First-principles data

optB88-vdW predicts that Li2TeI6 (R-3) has a second-order elastic constant C13 of 7.59 GPa, a second-order elastic constant C33 of 20.77 GPa, a second-order elastic constant C44 of 6.00 GPa and a Poisson's ratio ν_H in the Hill approximation of 0.262.